First-principles data

* ZrFe₂P₂ (I4/mmm, tetragonal): r2SCAN σ_abs/V for a small spherical nanoparticle in water at λ = 400–700 nm 14 μm²/μm³, σ_abs/V for a small spherical nanoparticle in water at λ = 700–1350 nm 6.4 μm²/μm³
* Ti₂RhPdGa₂ (P-6m2, hexagonal): r2SCAN σ_abs/V for a small spherical nanoparticle in water at λ = 400–700 nm 14 μm²/μm³, σ_abs/V for a small spherical nanoparticle in water at λ = 700–1350 nm 4.9 μm²/μm³
* Y₄Ir₂In₅ (P2/m, monoclinic): r2SCAN σ_abs/V for a small spherical nanoparticle in water at λ = 400–700 nm 21 μm²/μm³, σ_abs/V for a small spherical nanoparticle in water at λ = 700–1350 nm 4.5 μm²/μm³
* Sc₂Co₃Pd (P6₃/mmc, hexagonal): r2SCAN σ_abs/V for a small spherical nanoparticle in water at λ = 400–700 nm 14 μm²/μm³, σ_abs/V for a small spherical nanoparticle in water at λ = 700–1350 nm 4.6 μm²/μm³
* Hf₂ZrIr (Cmcm, orthorhombic): r2SCAN σ_abs/V for a small spherical nanoparticle in water at λ = 400–700 nm 15 μm²/μm³, σ_abs/V for a small spherical nanoparticle in water at λ = 700–1350 nm 5.1 μm²/μm³
* SrRh₃Al₂ (P6/mmm, hexagonal): r2SCAN σ_abs/V for a small spherical nanoparticle in water at λ = 400–700 nm 26 μm²/μm³, σ_abs/V for a small spherical nanoparticle in water at λ = 700–1350 nm 4.9 μm²/μm³
* Ba₂In₂Sn₃ (C2/m, monoclinic): r2SCAN σ_abs/V for a small spherical nanoparticle in water at λ = 400–700 nm 14 μm²/μm³, σ_abs/V for a small spherical nanoparticle in water at λ = 700–1350 nm 3.9 μm²/μm³
* NbVCrMn (F-43m, cubic): r2SCAN σ_abs/V for a small spherical nanoparticle in water at λ = 400–700 nm 8.7 μm²/μm³, σ_abs/V for a small spherical nanoparticle in water at λ = 700–1350 nm 4.2 μm²/μm³
* Ca₄Rh₂Zn₃ (C2/m, monoclinic): r2SCAN σ_abs/V for a small spherical nanoparticle in water at λ = 400–700 nm 28 μm²/μm³, σ_abs/V for a small spherical nanoparticle in water at λ = 700–1350 nm 7.1 μm²/μm³
* Ba₂Ag₄Bi₃Sb (P-4m2, tetragonal): r2SCAN+rVV10 σ_abs/V for a small spherical nanoparticle in water at λ = 400–700 nm 14 μm²/μm³, σ_abs/V for a small spherical nanoparticle in water at λ = 700–1350 nm 9.2 μm²/μm³
* La2Au4Zn5 (Fmmm): r2SCAN σ_abs/V for a small spherical nanoparticle in water at λ = 400–700 nm 20 μm²/μm³, σ_abs/V for a small spherical nanoparticle in water at λ = 700–1350 nm 5.4 μm²/μm³
* RhPdZn2 (P4/mmm): r2SCAN σ_abs/V for a small spherical nanoparticle in water at λ = 400–700 nm 18 μm²/μm³, σ_abs/V for a small spherical nanoparticle in water at λ = 700–1350 nm 6.0 μm²/μm³
* Mg₃AuAl₃Si₂ (P-62m, hexagonal): r2SCAN σ_abs/V for a small spherical nanoparticle in water at λ = 400–700 nm 7.5 μm²/μm³, σ_abs/V for a small spherical nanoparticle in water at λ = 700–1350 nm 2.1 μm²/μm³
* TiP-type HfAs: r2SCAN σ_abs/V for a small spherical nanoparticle in water at λ = 400–700 nm 18 μm²/μm³, σ_abs/V for a small spherical nanoparticle in water at λ = 700–1350 nm 5.3 μm²/μm³
* FrKPo₄ (P4/mmm, tetragonal): r2SCAN+rVV10 σ_abs/V for a small spherical nanoparticle in water at λ = 400–700 nm 57 μm²/μm³, σ_abs/V for a small spherical nanoparticle in water at λ = 700–1350 nm 0.39 μm²/μm³
* Ga₃Bi (P4mm, tetragonal): r2SCAN σ_abs/V for a small spherical nanoparticle in water at λ = 400–700 nm 6.2 μm²/μm³, σ_abs/V for a small spherical nanoparticle in water at λ = 700–1350 nm 2.4 μm²/μm³
* RuPtZnAl (F-43m, cubic): r2SCAN σ_abs/V for a small spherical nanoparticle in water at λ = 400–700 nm 19 μm²/μm³, σ_abs/V for a small spherical nanoparticle in water at λ = 700–1350 nm 8.3 μm²/μm³
* MgPd5Zn4 (P4/mmm): r2SCAN σ_abs/V for a small spherical nanoparticle in water at λ = 400–700 nm 26 μm²/μm³, σ_abs/V for a small spherical nanoparticle in water at λ = 700–1350 nm 4.8 μm²/μm³
* Sr₃Cu₄Zn₂ (C2/m, monoclinic): r2SCAN σ_abs/V for a small spherical nanoparticle in water at λ = 400–700 nm 33 μm²/μm³, σ_abs/V for a small spherical nanoparticle in water at λ = 700–1350 nm 5.1 μm²/μm³
* ThPtH (P2₁/m, monoclinic): r2SCAN σ_abs/V for a small spherical nanoparticle in water at λ = 400–700 nm 13 μm²/μm³, σ_abs/V for a small spherical nanoparticle in water at λ = 700–1350 nm 8.2 μm²/μm³
* ScWC₂ (R-3m, rhombohedral): r2SCAN σ_abs/V for a small spherical nanoparticle in water at λ = 400–700 nm 14 μm²/μm³, σ_abs/V for a small spherical nanoparticle in water at λ = 700–1350 nm 8.4 μm²/μm³
* Mg₄Pd₄Pt₅ (I4/m, tetragonal): r2SCAN σ_abs/V for a small spherical nanoparticle in water at λ = 400–700 nm 17 μm²/μm³, σ_abs/V for a small spherical nanoparticle in water at λ = 700–1350 nm 3.8 μm²/μm³
* EuMo2Ge2N (P4/mmm): r2SCAN σ_abs/V for a small spherical nanoparticle in water at λ = 400–700 nm 12 μm²/μm³, σ_abs/V for a small spherical nanoparticle in water at λ = 700–1350 nm 5.6 μm²/μm³
* PbSe (Pm-3m): r2SCAN+rVV10 σ_abs/V for a small spherical nanoparticle in water at λ = 400–700 nm 6.6 μm²/μm³, σ_abs/V for a small spherical nanoparticle in water at λ = 700–1350 nm 2.0 μm²/μm³